First-principles data

Cu(111) (clean surface), reaction Hf(NEtMe)4 → C12H31HfN4* + H* (by C-H scission; Hf(NEtMe)4 = tetrakis(ethylmethylamido)hafnium) at a full inhibitor layer of butylphosphonic acid (bound by BuPO3H2 → PC4H10O3* + ½ H2; 5.4 per nm²), 1.48 nm² supercell / rev-vdW-DF2//r²SCAN+rVV10 (remark: not checked against measurements; a surface atom is drawn up, over an unknown barrier; from a constrained structure, not a true saddle) / apparent barrier (transition state vs. separated reactants): 3.29 eV / reaction barrier from the adsorbed state: 3.82 eV / shift of the transition-state energy by the inhibitor, inhibited less uninhibited surface, each at its best site: 4.05 eV
In-Ga-Zn oxide (amorphous, 2:1:1 metal atomic ratio), Ga atom (bonded to 4 O at 1.78 to 1.88 Å), quenched sample no. 5, free of defects / LAK on r²SCAN geometries (remark: such values missed their lab check; a learned potential made the glass) / ⁷¹Ga quadrupolar coupling constant C_Q: -18.3 MHz
H3PO4-assisted hydrolysis of the Si–N bond in the silicon nitride cluster model Si(NHSiH3)(NH2)2-NHSiH3 in aqueous solution, associative pathway, 3 additional explicit waters, etchant concentration 1 mol/L / r²SCAN-D4/SMD//B3LYP-D4 (remark: this method missed its lab check; probably overstates the barrier, as another protonated group would leave first; ωB97M-V's Si-N barriers are far below those from measured etch rates) / Δ‡G at 25 °C (greatest increase from the reactants or any preceding local minimum): 34.3 kJ/mol / common logarithm of the transition-state theory (TST) rate per bond per second in 1 molar etchant at 25 °C: 6.8
6-cation-layer α-Al2O3(11-20) slab (corundum, R-3c) in vacuum, indexed with a = 4.8 Å, b = 4.8 Å, c = 13.0 Å, coverage of 2 HCl per 36 Å² on each surface / one-shot HSE06 on r²SCAN+rVV10 orbitals and geometries (remark: not checked against measurements; sensitive to the arrangement of H) / Δ(E_vac − E_VBM) relative to the bare film (bulk VBM, mean of the two faces): 0.05 eV
a-InGaZnO4, Ga atom (bonded to 4 O; 3.61 Å from the defect) at an O vacancy (charge 0; the missing O was bonded to 1 In, 1 Ga and 1 Zn; nearest metals In at 1.6 Å, Ga at 1.7 Å, Zn at 2.2 Å, Zn at 3.0 Å and Ga at 3.6 Å) / DFT-r2SCAN (remark: such values missed their lab check; a learned potential made the glass) / ⁷¹Ga quadrupolar coupling constant C_Q: -13.6 MHz / quadrupolar asymmetry: 0.69
monoclinic HfO2(010) between Pt(111) electrodes, O atom (bonded to 4 Hf at 2.07 to 2.33 Å; 4.1 Å into the monoclinic HfO2(010) from the electrode's outer plane) in a stack / r²SCAN ΔSCF (remark: atoms' shifts narrowly missed their lab check; one small model of the interface; the oxide's binding energies are probably too high) / O 1s binding energy relative to the Fermi level, calibrated to one measured line: 530.50 eV
gas-phase dissociative electron attachment e⁻ + PH2(OMe) → PH(OMe)⁻ + H / r²SCAN-D4//ωB97X-D3(BJ) (remark: not checked against measurements) / thermodynamic threshold energy at 0 K: 2.43 eV
adsorbate-free Au(111) surface, ordered monolayer of the carboxylic acid C19H38O2 (R-COOH → RCOO* + ½ H2, R = octadecyl), areal density 5.49 nm⁻², 2-molecule supercell / optB88-vdW on rev-vdW-DF2 geometries (remark: not checked against measurements; noisy by about 0.05 eV; without the herringbone reconstruction) / bare-substrate work function: 5.49 eV